Within r2SCAN meta-GGA, hexagonal AgCu2 (P63/mmc) is found to have a formation energy of 0.20 eV per atom.